First-principles data

1. Zr2RhIrBi2 (Pm): r2SCAN meta-GGA energy above hull 0.0 meV/atom, cohesive energy 5.56 eV/atom, density 11.21 g/cm³, formation energy with spin-orbit coupling -0.757 eV/atom